amorphous InGaZnO_x (In/Ga/Zn molar ratio 4/1/1), O atom (bonded to 4 In; 3.83 Å from the defect) at interstitial H (charge -1; as H on metal; nearest metals In at 1.8 Å, Zn at 2.0 Å, In at 2.6 Å, Ga at 3.0 Å and Ga at 3.2 Å) by HSE06 on r2SCAN geometries (remark: such values missed their lab check; a learned potential made the glass; usually not the lowest form at this charge) → nuclear quadrupole coupling constant C_Q of ¹⁷O -2.09 MHz
As dangling bond backed by two Ga and one As, near the Al2O3/As-terminated GaAs(001) interface, 1.6 Å into the GaAs from interface 2, the lower As-terminated (001) face of GaAs against Al2O3, total charge 0, reaction: As-H → H in one of that atom's back bonds by HSE06 (remark: one path at one site in one model; the bonds that change differ from those named; not checked against measurements) → reverse reaction barrier 1.22 eV